Calculated properties

Crystal & Case & Theory & Maximum C–N bond distance in the adsorbate [Å] & Ni–O bond length in the adsorbate [Å] \\
\hline
Ni(dmap)2 adsorbed on Al-terminated Ni2Al3(10-11) & dmap: 1-dimethylamino-2-propoxide & rev-vdW-DF2 & 1.50 & 2.17 \\